r²SCAN+U shifted to the HSE06 gap gives ErCoO<sub>3</sub> (space group Pnma) a long-wavelength refractive index of 2.33, an optical dielectric constant of 5.44, a refractive index at 589 nm of 2.45, a long-wavelength birefringence of 0.050, an optical anisotropy Δn (589 nm) of 0.062 and an Abbe number of 13. r²SCAN+rVV10 shifted to the HSE06 gap gives K<sub>2</sub>PoCl<sub>8</sub> (space group C2/m) a long-wavelength refractive index of 1.82, an optical dielectric constant of 3.31, a refractive index at 589 nm of 1.88, a long-wavelength birefringence of 0.246, an optical anisotropy Δn (589 nm) of 0.289 and an Abbe number of 18.